Computed values

With GFN1-xTB (tight binding), we obtain for GeSi5N8 (Pm) (-2% biaxial strain in the (001) plane) a volume of 11.3 Å³ per atom.

With PET-OMat-S (machine-learned potential), we obtain for tantalum monoarsenide (I41md, No. 109) a volume of 17.6 Å³ per atom.